Formula  Symmetry  System  Method  Remark  Result
single Ru adatom on the Si-terminated surface of the CsCl-type RuSi(111) slab  -  most stable bulk-truncated termination  RPBE  not checked against measurements; this ideal face wouldn't be stable in equilibrium  effective formation energy at 300 °C relative to the stoichiometric bulk crystal 1.02 eV
Al atom adsorbed on the Al-terminated (001) surface of AuAl (space group P21/m)  -  ideally cut slab, termination of lowest surface energy, bulk cell with β = 92°  r2SCAN  not checked against measurements; its lowest form is Al on Au's site plus Au adatom; may include the magnetism of the slab's underside; this ideal face wouldn't be stable in equilibrium  effective formation energy at 300 °C relative to the stoichiometric bulk crystal -0.02 eV
Pd2Al3  P-3m1  Pd vacancy  r2SCAN  this method missed its lab check on diffusion in compounds  effective energy of formation of the defect at 300 °C, stoichiometric crystal 1.07 eV
the Al vacancy on Al/Sc-terminated L12 Al3Sc(211)  -  ideal cut, lowest-energy termination  PBEsol  not checked against measurements  effective formation energy at 300 °C relative to the stoichiometric bulk crystal 0.68 eV
Pt vacancy on Al-terminated fluorite PtAl2(111)  -  most stable bulk-truncated termination  RPBE  not checked against measurements  effective formation energy at 300 °C relative to the stoichiometric bulk crystal 1.45 eV
the Zr adatom on Al-terminated D023 Al3Zr(110)  -  ideal cut, lowest-energy termination  PBEsol  not checked against measurements; its lowest form is Zr on Al's site plus Al adatom  effective formation energy at 300 °C relative to the stoichiometric bulk crystal 1.55 eV
orthorhombic Ru2Si  Pnma, no. 62  V_Ru-V_Si divacancy  PBEsol  the same calculation in r2SCAN missed its lab check on diffusion in compounds; its lowest form is 2 × Ru vacancy plus Ru on Si's site  effective energy of formation of the defect at 300 °C, stoichiometric crystal 3.73 eV
tetragonal Re2Al  I4/mmm, no. 139  complex of one Al atom on an Re site and one Re vacancy  PBEsol  the same calculation in r2SCAN missed its lab check on diffusion in compounds  effective energy of formation of the defect at 300 °C, stoichiometric crystal 3.14 eV